Calculated properties

With r2SCAN, we obtain for orthorhombic Cr3WSi8 (space group C222) a density of states within about 0.4 eV of the Fermi energy of 0.250 states/eV per atom and a largest normal-mode wavenumber at the simulation cell's Brillouin-zone center of 488.2 cm-1.

With AM05, we obtain for trigonal NbTi5C6 (space group P-3m1) (uniaxial [0001] strain of +3%, laterally clamped) a density of states within about 0.4 eV of the Fermi energy of 0.237 states/eV per atom.

With PBEsol, we obtain for hexagonal HfZrMoN3 (space group P-6m2) a density of states within about 0.4 eV of the Fermi energy of 0.538 states/eV per atom, a GH of 110.6 GPa, an E_VRH of 294.7 GPa, a second-order elastic constant C11 of 473.9 GPa, a second-order elastic constant C12 of 175.1 GPa and a second-order elastic constant C13 of 211.0 GPa.

With r2SCAN, we obtain for tetragonal Sc2HfIn3 (space group P4/mmm) (remark: doubtful: the cells may be in different spin or electronic states, so their differences needn't come from the stated change) a density of states within about 0.4 eV of the Fermi energy of 0.760 states/eV per atom.

With PBEsol, we obtain for YNiIn2 (space group Cmcm) a density of states within about 0.4 eV of the Fermi energy of 0.479 states/eV per atom.

Calculations on orthorhombic Sr2Mg5Ga3 (space group Amm2) with PBEsol yield a density of states within about 0.4 eV of the Fermi energy of 0.529 states/eV per atom and a largest normal-mode wavenumber at the simulation cell's Brillouin-zone center of 275.0 cm-1.

Calculations on monoclinic LaHf2Hg3In6 (space group C2/m) with r2SCAN yield a density of states within about 0.4 eV of the Fermi energy of 0.391 states/eV per atom.

With LDA, we obtain for Pd6In3Hf2Ga (space group Cmmm) a density of states within about 0.4 eV of the Fermi energy of 0.388 states/eV per atom.

Calculations on Cd2TaAlB8 (space group P6/mmm) with AM05 yield a density of states within about 0.4 eV of the Fermi energy of 0.180 states/eV per atom.

Calculations on orthorhombic Ti6HfNb2In3 (space group Cmmm) (+2.4% biaxial (001) strain at constant perpendicular cell length) with rev-vdW-DF2 yield a density of states within about 0.4 eV of the Fermi energy of 1.260 states/eV per atom.

Calculations on tetragonal ordered Ti4FeZn0.5Cd0.5 (space group I4/mmm) with vdW-DF-cx yield a density of states within about 0.4 eV of the Fermi energy of 0.833 states/eV per atom.

With r2SCAN, we obtain for tetragonal ordered Sc3ZnAl1.5In0.5 (space group I4mm) a density of states within about 0.4 eV of the Fermi energy of 0.545 states/eV per atom, a largest normal-mode wavenumber at the simulation cell's Brillouin-zone center of 322.5 cm-1 and an energy relative to the composition-weighted average of Sc3ZnAl2 and Sc3ZnIn2 in their P4/mmm forms of 7.848 meV per atom.

With r2SCAN, we obtain for trigonal Nb2SbAu9 (space group P-3m1) (remark: doubtful: two programs disagree under PBEsol) a density of states within about 0.4 eV of the Fermi energy of 0.821 states/eV per atom.

Calculations on Hf2Mo2SSe5Te2 (space group Pm) with LDA yield a density of states within about 0.4 eV of the Fermi energy of 0.604 states/eV per atom.

Calculations on V3Mo3Al2C4 (space group P3m1) with WC yield a density of states within about 0.4 eV of the Fermi energy of 0.644 states/eV per atom.

Calculations on tetragonal Ga4AsBi3 (space group I-42m) with HSE06 yield a density of states within about 0.4 eV of the Fermi energy of 0.039 states/eV per atom.

Calculations on triclinic WAl (space group P-1) with HSE06 yield a density of states within about 0.4 eV of the Fermi energy of 0.376 states/eV per atom.

Calculations on monoclinic Zr3Ti6CN2 (space group C2/m) with HISS yield a density of states within about 0.4 eV of the Fermi energy of 0.449 states/eV per atom and a largest normal-mode wavenumber at the simulation cell's Brillouin-zone center of 660.5 cm-1.

Calculations on CdSn2Te2Se (space group C2) (on the lattice of PbSn2Te2Se) with PBEsol yield a density of states within about 0.4 eV of the Fermi energy of 0.200 states/eV per atom.

Calculations on hexagonal V3SnC2 (space group P63/mmc) with optB86b-vdW yield a density of states within about 0.4 eV of the Fermi energy of 0.858 states/eV per atom.

With N12, we obtain for orthorhombic Hf2O (space group Pnnm) a density of states within about 0.4 eV of the Fermi energy of 0.375 states/eV per atom.

With HSE12s, we obtain for orthorhombic HfMoSi4C6 (space group Pmm2) a density of states within about 0.4 eV of the Fermi energy of 0.131 states/eV per atom.

With WC, we obtain for tetragonal VPt (space group P4/nmm) a density of states within about 0.4 eV of the Fermi energy of 0.910 states/eV per atom.

With SOGGA11, we obtain for SrInBi2 (space group C2/m) a density of states within about 0.4 eV of the Fermi energy of 0.464 states/eV per atom.

With PBEsol, we obtain for monoclinic Y2SbSe (space group C2/m) a density of states within about 0.4 eV of the Fermi energy of 0.374 states/eV per atom and a largest normal-mode wavenumber at the simulation cell's Brillouin-zone center of 212.4 cm-1.

Calculations on orthorhombic SrCuAl3 (space group Fmm2) with AM05 yield a density of states within about 0.4 eV of the Fermi energy of 0.386 states/eV per atom.

Calculations on Au2MnGeSe4 (space group I-42m) with vdW-DF2 yield a density of states within about 0.4 eV of the Fermi energy of 0.488 states/eV per atom, a spin polarization around the Fermi energy of 42.20 % and a highest spin magnetic moment among all atomic sites of 3.543 μ_B.

With LDA, we obtain for HfV2Al2In2 (space group Imm2) a density of states within about 0.4 eV of the Fermi energy of 0.625 states/eV per atom.

Calculations on trigonal ordered NbS0.75Se0.5Te0.75 (space group P3m1) with r²SCAN+rVV10 yield a density of states within about 0.4 eV of the Fermi energy of 0.759 states/eV per atom.

Calculations on V3Zn6Al2Ga (space group C2/m) (-0.75% biaxial strain in the (001) plane) with PBEsol yield a density of states within about 0.4 eV of the Fermi energy of 0.398 states/eV per atom, an E(ε) − E(0) of 1.402 meV per atom and a ⟨σ∥⟩ (tension positive) of -2.299 GPa.

Calculations on SnMo3Se8 (space group R-3) with LDA yield a density of states within about 0.4 eV of the Fermi energy of 0.821 states/eV per atom, a spin polarization around the Fermi energy of -5.77 % and a highest spin magnetic moment among all atomic sites of 0.651 μ_B.

Calculations on orthorhombic Ba2CuO3 (space group Immm) with LDA yield a density of states within about 0.4 eV of the Fermi energy of 0.131 states/eV per atom.